Calculations on orthorhombic Pd5Ni5Fe2 (space group Pmm2) (Pmm2 order with 38% unlike pairs) with BEEF-vdW (remark: doubtful: it includes the strain energy of another functional's geometry) yield a total energy with respect to the Pmmm configuration with 67% unlike-atom pairs of 8.035 meV atom⁻¹.